Calculations on Ti substituting for Zr (Ti_Zr) in Al₆ZrSc₂ in #191 (1 in 6) with optPBE-vdW yield a substitution energy E_sub of 0.55 eV. Calculations on Al substituting for Si in TbFe2Si2 in I4/mmm (1 in 10) with GGA-PBEsol (remark: not the ground state) yield a N(E) within ~0.4 eV of EF of 1.840 states/eV per atom, a DOS spin polarization near EF of -60.57 %, a total magnetic moment per cell of 32.81 μB and a largest local spin magnetic moment μ_spin of 5.965 μB. With PET-OMat-S (machine-learned potential), we obtain for Pt₂CoNi₃ in #6 a formation enthalpy of -0.06 eV atom⁻¹. Calculations on the (110) surface of Pd2Ni in Immm (10.8 Å film) with WC yield a work function of 5.16 eV. Calculations on Ni substituting for Mg (Ni_Mg) in cubic Mg₂Ge (1 in 32) with BLYP (remark: doubtful: the moment doesn't fit the electron count, so bands are partly filled on this k-mesh) yield a total magnetic moment per cell of 0.889 μB and a largest local spin magnetic moment μ_spin of 0.546 μB. With r2SCAN+rVV10, we obtain for Cd substituting for Cr (Cd_Cr) in rhombohedral CrCl₃ (1 in 8) a total magnetic moment per cell of 20 μB and a largest local spin magnetic moment μ_spin of 2.936 μB. With GGA-PBEsol, we obtain for CdSrBaAs₂ in #36 an average volume per atom of 29.4 Å³/atom. With DFT-LDA, we obtain for a neutral Sn vacancy in Sr2SnSb2 in P4/mbm (30-atom cell, from the pure elements) (remark: doubtful: it includes the strain energy of another functional's geometry) a formation energy E_f of 0.58 eV. Calculations on Ta substituting for Hf (Ta_Hf) (next to 5 Hf, 4 Rh and 4 Zr) in ordered Hf₁.₅Zr₀.₅Rh in #99 (1 in 12) with r²SCAN yield a N(E) within ~0.4 eV of EF of 0.681 states/eV per atom. Calculations on Bi substituting for Sb (5-fold site) in Sr2MgPd4Sb3 in P-4m2 (16.7% Bi) with GGA-PBEsol yield a N(E) within ~0.4 eV of EF of 0.432 states/eV per atom. With MGGAC, we obtain for MgSiPAs in I212121 a me* of 0.35 m₀. With r²SCAN, we obtain for the (10-10) surface of MgLaPd2Ge2 in P-3m1 (7.5 Å film) an avg. NN distance rNN of 2.607 Å, a slab thickness between the outermost nuclei of 6.057 Å and a shortest interatomic distance d_min of 2.391 Å. Calculations on a (100) slab of Ga₅HfMg₂ in #139 (4.0 Å film) with HISS (remark: doubtful: it includes the strain energy of another functional's geometry) yield a surface energy γ of 1.07 J/m2. Calculations on the (100) surface of CsNaSb in I4/mmm (10.9 Å film) with r²SCAN yield a work function of 2.46 eV. With HSE, we obtain for Pb substituting for Ag (Pb_Ag) in AgNa₂Cl₃ in #12 (1 in 5) a theoretical largest energy gap near the Fermi level of 3.804 eV and a theoretical E_LUMO − E_HOMO of 0.000 eV. With GGA-PBEsol, we obtain for N substituting for O (N_O) (site 2 of 2) in VY₃O₆ in #148 (1 in 24) a substitution energy E_sub of 2.95 eV.